First-principles data

When Pd₆La₂P (space group R-3m, no. 166) is calculated with GGA-PBEsol, the lowest Γ-point phonon frequency excluding acoustic modes (imaginary reported as negative) is 59.56 cm^-1.
When a (10-11) slab of CoIr (space group P-3m1, no. 164) (8.8 Å film) is calculated with r²SCAN, the D(E) averaged from about 0.2 eV below to about 0.2 eV above E_F is 1.038 states/eV per atom, the spin polarisation in the vicinity of the Fermi level is -19.61 % and the largest local spin magnetic moment μ_spin is 2.176 μB.